Computed values

HSE06 hybrid DFT gives an O vacancy adjacent to Ca replacing Hf in monoclinic HfO2 (P2_1/c) an Eb (Fermi energy at mid-gap, isolated defects minus complex) of 1.69 eV and an Eb (Fermi energy at the conduction band edge, isolated defects minus complex) of -0.31 eV.